Cu2 Ge1 Se1 Te2 in Imm2
functional: r2SCAN
V/N: 25.0 Å^3/atom

gallium(II) sulfide (GaS) in R-3m, iridium incorporated on the sulfur sublattice, substituted fraction x = 1/14
functional: optB86b-vdW
remark: doubtful: it includes the strain energy of another functional's geometry
ΔE<sub>sub</sub>: 3.89 eV

thortveitite-type indium germanate, cadmium incorporated on the germanium sublattice, substituted fraction x = 1/6
functional: PBEsol
remark: doubtful
computed max. energy gap near E<sub>F</sub>: 1.293 eV
lab value: undoped In2Ge2O7 (C2/m): band gap 4.43 eV

Ti4Nb3Pt2 in P-3m1, (10-10) surface, 7.7 Å film
functional: PBEsol
γ<sub>surf</sub>: 2.63 J m⁻²

In3 S6 Sc1 in P2<sub>1</sub>/m, neutral sulfur vacancy (site 5 of 6), 40-atom supercell
functional: PBEsol
mean radial shift ⟨Δr⟩ of the defect's first neighbours (negative if inward): 0.060 Å
max. displacement of host atoms: 0.495 Å

As1 Pt5 Y1 in P4/mmm, neutral platinum on the arsenic site, 28-atom simulation cell, with respect to the elemental phases
functional: r2SCAN+D3(BJ)+SOC
remark: doubtful: it includes the strain energy of another functional's geometry
energy of formation: 1.78 eV

Ag1 Cu3 Ti4 Zr4 in Cm
functional: PBEsol
D(E) averaged from about 0.4 eV below to about 0.4 eV above E<sub>F</sub>: 0.811 states/eV per atom
enthalpy of mixing ΔH<sub>mix</sub> from the I4mm end members ZrTiAg and ZrTiCu: 13.12 meV per atom

ordered ScP<sub>0.5</sub>As<sub>0.5</sub> in P4/mmm, neutral lithium interstitial, 32-atom supercell
functional: r2SCAN+SOC
D(E) averaged from about 0.4 eV below to about 0.4 eV above E<sub>F</sub>: 0.142 states/eV per atom

ordered Zr<sub>0.5</sub>Ti<sub>0.5</sub>As in P-3m1, (11-20) facet, film thickness 3.7 Å
functional: PBEsol
WF: 4.79 eV

RuCo5Ni4 in Pm, Mn substituting for Co (site 3 of 5), 20% Mn
functional: PBEsol
D(E) averaged from about 0.4 eV below to about 0.4 eV above E<sub>F</sub>: 1.274 states/eV per atom
spin polarization near the Fermi level: -2.61 %
net spin magnetic moment per cell: 10.7 μ_B
largest single-site spin moment (m<sub>max</sub>): 2.331 μ_B

Ta2Ru in P-3m1, Hf substituting for Ta (next to 5 Ru and 3 Ta), 1 in 24
functional: r2SCAN
unit-cell parameter a: 4.534 Å
unit-cell edge length c: 5.521 Å
average of the 8 shortest interatomic distances from the doping site: 2.798 Å
relative change in volume per atom: 0.440 %

Al1 Cr1 Fe1 W1 in F-43m
functional: HSE06
magnetic moment per atom: 0.25 μ_B/atom

Sb3 Sn1 Te4 Y8 in R-3m, neutral tellurium on the antimony site, 32-atom simulation cell, with respect to the elemental phases
functional: r2SCAN+SOC
remark: doubtful: it includes the strain energy of another functional's geometry
energy of formation: -0.15 eV

palladium silicide (Pd<sub>2</sub>Si) in P31m, tin incorporated on the palladium sublattice (4-fold site), substituted fraction x = 1/18
functional: PET-OMat-S (machine-learned potential)
ΔE<sub>sub</sub>: 2.90 eV

Li1 O2 Rb1 Zn1 in I-4m2, sodium incorporated on the lithium sublattice, substituted fraction x = 1/5
functional: r2SCAN
unit-cell parameter a: 3.535 Å
unit-cell edge length c: 11.52 Å
average of the 4 shortest interatomic distances from the doping site: 2.147 Å
relative change in volume per atom: 2.858 %

Fe4 Mn3 in C2/m, (110) facet, film thickness 3.8 Å
functional: HSE06
D(E) averaged from about 0.2 eV below to about 0.2 eV above E<sub>F</sub>: 0.374 states/eV per atom
spin polarization near the Fermi level: -34.43 %
largest single-site spin moment (m<sub>max</sub>): 3.823 μ_B

In1 Pd8 in I4/mmm, (110) facet, film thickness 17.6 Å
functional: PET-OMAD-S (machine-learned potential)
γ<sub>surf</sub>: 1.76 J m⁻²

Ge1 Ru5 Ti4 in P4/mmm, (101) facet, film thickness 6.0 Å
functional: r2SCAN
γ<sub>surf</sub>: 2.86 J m⁻²

tetragonal bismuth oxide bromide, neutral oxygen vacancy, 24-atom supercell
functional: r2SCAN+D3(BJ)
mean radial shift ⟨Δr⟩ of the defect's first neighbours (negative if inward): -0.025 Å
max. displacement of host atoms: 0.285 Å

Ag1 Al3 Cu1 in P-3m1, (10-10) facet, film thickness 11.0 Å
functional: optPBE-vdW
remark: doubtful
D(E) averaged from about 0.2 eV below to about 0.2 eV above E<sub>F</sub>: 0.396 states/eV per atom

Be1 Te3 Zn2 in Imm2, (100) facet, film thickness 4.2 Å
functional: HSE06
computed electronic band gap: 3.33 eV

In3AlP3Sb in Pm, Bi substituting for Sb, 1 in 4
functional: r2SCAN
unit-cell parameter a: 7.300 Å
b lattice parameter: 4.206 Å
unit-cell edge length c: 7.351 Å
average of the 4 shortest interatomic distances from the doping site: 2.756 Å
relative change in volume per atom: 0.515 %

δ-Al<sub>3</sub>Ni<sub>2</sub>, (11-20) facet, film thickness 6.0 Å
functional: EAM (force field)
γ<sub>surf</sub>: 1.60 J m⁻²

Sn1 Ti2 Zn5 in Pbam, silver incorporated on the zinc sublattice (site 3 of 3), substituted fraction x = 1/20
functional: r2SCAN
unit-cell parameter a: 5.657 Å
b lattice parameter: 11.24 Å
unit-cell edge length c: 3.948 Å
average of the 12 shortest interatomic distances from the doping site: 2.820 Å
relative change in volume per atom: 0.877 %